Simulation summary

Task: estimate the DFT-r2SCAN result for CoSi2 (Fm-3m) (fluorite structure, (110)[001] shear, other stress components relaxed) (remark: the structure may change to another form before the highest stress; past the first instability in r2SCAN).
Answer: distance between the Si-Si neighbours that the load stretches most (at 14.9% shear strain) 2.914 Å, distance between the Si-Si neighbours that the load stretches most (at 15.8% shear strain) 2.930 Å, distance between the Si-Si neighbours that the load stretches most (at 16.6% shear strain) 2.946 Å, distance between the Si-Si neighbours that the load stretches most (at 17.5% shear strain) 2.960 Å, distance between the Si-Si neighbours that the load stretches most (at 21% shear strain) 3.011 Å and distance between the Si-Si neighbours that the load stretches most (at 24.5% shear strain) 3.065 Å